Calculated properties

β-carborundum, Si-site Pt (PtSi), net charge +2 e by r2SCAN + T-matrix (remark: not checked against measurements; the defect's scattering is probably a little low; a charged defect's resonance can depend on the cell's size) -> lowest frequency of resonant phonon scattering, identified from phase shifts, sharp or broad 3.4 THz
zinc-blende GeSi [F-43m], Ge-site Cu (CuGe), ordered model, q = -1 by r2SCAN + T-matrix (remark: not checked against measurements; rough, as its electronic state depends on the k-points; the real, disordered material conducts heat much less well; sensitive to a small gap between the defect's levels) -> lowest frequency of resonant phonon scattering, identified from phase shifts, sharp or broad 1.8 THz
wurtzite aluminium nitride [P63mc], N-site Cl (ClN), net charge +2 e by PBEsol (partly with r2SCAN force constants) + T-matrix (remark: not checked against measurements; the defect's scattering is probably a little low; a charged defect's resonance can depend on the cell's size) -> lowest frequency of resonant phonon scattering, identified from phase shifts, sharp or broad 4.9 THz
beta-gallium sesquioxide, Si in an interstitial position (Si_i), net charge +4 e by r2SCAN + T-matrix (remark: not checked against measurements; the defect's scattering is probably a little low; a charged defect's resonance can depend on the cell's size; rough, as a distortion around the defect is nearly unstable) -> lowest frequency of resonant phonon scattering, identified from phase shifts, sharp or broad 1.1 THz
diamond-cubic germanium, substitutional Bi impurity (BiGe), net charge +1 e by PBEsol (partly with r2SCAN force constants) + T-matrix (remark: not checked against measurements; the host's gap nearly or wholly closes in this functional) -> lowest frequency of resonant phonon scattering, identified from phase shifts, sharp or broad 1.5 THz
α-Al2O3 [R-3c], K on Al's site, charge -2, K relaxed off the site by r2SCAN + T-matrix (remark: not checked against measurements; the defect's scattering is probably a little low; a charged defect's resonance can depend on the cell's size) -> lowest frequency of resonant phonon scattering, identified from phase shifts, sharp or broad 4.6 THz
zinc-blende InP [F-43m], Al on In's site, neutral by r2SCAN + T-matrix (remark: not checked against measurements) -> lowest frequency of resonant phonon scattering, identified from phase shifts, sharp or broad 3.1 THz
cubic AlSb (aluminium antimonide) [F-43m], Si in an interstitial position (Si_i), net charge +2 e by r2SCAN + T-matrix (remark: not checked against measurements; the defect's scattering is probably a little low; a charged defect's resonance can depend on the cell's size) -> lowest frequency of resonant phonon scattering, identified from phase shifts, sharp or broad 3.1 THz
rutile GeO2 [P42/mnm], Si on Ge's site, neutral by r2SCAN + T-matrix (remark: not checked against measurements) -> lowest frequency of resonant phonon scattering, identified from phase shifts, sharp or broad 6.3 THz
c-boron monoarsenide, Cl in an interstitial position (Cl_i), net charge +1 e by HSE06 (partly with r2SCAN force constants) + T-matrix (remark: not checked against measurements; from a small supercell, whose images affect the defect strongly; rough, as an atom is too loosely held to be harmonic) -> lowest frequency of resonant phonon scattering, identified from phase shifts, sharp or broad 1.9 THz
C [Fd-3m], Mo on C's site, neutral, 2 unpaired electrons by r2SCAN + T-matrix (remark: not checked against measurements; leaves out scattering by the defect's spin or reorientation) -> lowest frequency of resonant phonon scattering, identified from phase shifts, sharp or broad 5.5 THz
wurtzite gallium mononitride, gallium vacancies, net charge -3 e by r2SCAN + T-matrix (remark: not checked against measurements; the defect's scattering is probably a little low; a charged defect's resonance can depend on the cell's size; a lower structure may have been missed; this charge state may not be the stable one) -> lowest frequency of resonant phonon scattering, identified from phase shifts, sharp or broad 4.1 THz
zinc-blende boron monophosphide [F-43m], P-site O (OP), relaxed off-site O configuration, -1 charge state by PBEsol (partly with r2SCAN force constants) + T-matrix (remark: not checked against measurements; from a small supercell, whose images affect the defect strongly) -> lowest frequency of resonant phonon scattering, identified from phase shifts, sharp or broad 5.0 THz
beta-trisilicon tetranitride, Mg in an interstitial position (Mg_i), net charge +2 e by HSE06 (partly with r2SCAN force constants) + T-matrix (remark: not checked against measurements; the defect's scattering is probably a little low; a charged defect's resonance can depend on the cell's size; this method makes the pure crystal's conductivity far too high; rough, as an atom is too loosely held to be harmonic) -> lowest frequency of resonant phonon scattering, identified from phase shifts, sharp or broad 3.0 THz
wurtzite ZnO [P63mc], vacancy on Zn's site, charge -2 by r2SCAN + T-matrix (remark: not checked against measurements; the defect's scattering is probably a little low; a charged defect's resonance can depend on the cell's size; a lower structure may have been missed; this charge state may not be the stable one; rough, as an atom is too loosely held to be harmonic) -> lowest frequency of resonant phonon scattering, identified from phase shifts, sharp or broad 1.5 THz
rhombohedral ZnInGaO4 (IGZO) [R3m], Ga-site Sn (SnGa), ordered model, q = +1 by HSE06 (partly with r2SCAN force constants) + T-matrix (remark: not checked against measurements; the defect's scattering is probably a little low; a charged defect's resonance can depend on the cell's size; the real, disordered material conducts heat much less well) -> lowest frequency of resonant phonon scattering, identified from phase shifts, sharp or broad 4.1 THz
bromellite (beryllium monoxide), oxygen vacancies, net charge +2 e by r2SCAN + T-matrix (remark: not checked against measurements; the defect's scattering is probably a little low; a charged defect's resonance can depend on the cell's size; a lower structure may have been missed; this charge state may not be the stable one) -> lowest frequency of resonant phonon scattering, identified from phase shifts, sharp or broad 7.6 THz
diamond cubic elemental silicon [Fd-3m], vanadium in an interstitial position, net charge: +2, number of unpaired electrons: 3 by PBEsol (partly with r2SCAN force constants) + T-matrix (remark: not checked against measurements; leaves out scattering by the defect's spin or reorientation) -> lowest frequency of resonant phonon scattering, identified from phase shifts, sharp or broad 6.3 THz
zinc-blende ZnSe [F-43m], P on Se's site, charge -1 by r2SCAN + T-matrix (remark: not checked against measurements; the defect's scattering is probably a little low; a charged defect's resonance can depend on the cell's size) -> lowest frequency of resonant phonon scattering, identified from phase shifts, sharp or broad 2.9 THz
zinc-blende aluminum monophosphide [F-43m], Cu in an interstitial position (Cu_i), net charge +1 e by PBEsol (partly with r2SCAN force constants) + T-matrix (remark: not checked against measurements; the defect's scattering is probably a little low; a charged defect's resonance can depend on the cell's size) -> lowest frequency of resonant phonon scattering, identified from phase shifts, sharp or broad 2.4 THz
periclase (magnesium monoxide), Mg-site Bi (BiMg), net charge +3 e by PBEsol (partly with r2SCAN force constants) + T-matrix (remark: not checked against measurements; the defect's scattering is probably a little low; a charged defect's resonance can depend on the cell's size) -> lowest frequency of resonant phonon scattering, identified from phase shifts, sharp or broad 3.7 THz
monoclinic hafnium(IV) oxide [P21/c], Cu in an interstitial position (Cu_i), net charge +1 e by HSE06 (partly with r2SCAN force constants) + T-matrix (remark: not checked against measurements; the defect's scattering is probably a little low; a charged defect's resonance can depend on the cell's size; the host's anharmonic force constants fit less well than usual; rough, as an atom is too loosely held to be harmonic) -> lowest frequency of resonant phonon scattering, identified from phase shifts, sharp or broad 1.3 THz
monoclinic zirconium(IV) oxide [P21/c], O-site H (HO), threefold-coordinated O site, -1 charge state by HSE06 (partly with r2SCAN force constants) + T-matrix (remark: not checked against measurements; the defect's scattering is probably a little low; a charged defect's resonance can depend on the cell's size; the change in the bonds probably reaches beyond the atoms calculated; the host's anharmonic force constants fit less well than usual) -> lowest frequency of resonant phonon scattering, identified from phase shifts, sharp or broad 6.6 THz
cubic BN (boron nitride) [F-43m], Li in an interstitial position (Li_i), net charge +1 e by PBEsol (partly with r2SCAN force constants) + T-matrix (remark: not checked against measurements; the defect's scattering is probably a little low; a charged defect's resonance can depend on the cell's size) -> lowest frequency of resonant phonon scattering, identified from phase shifts, sharp or broad 23 THz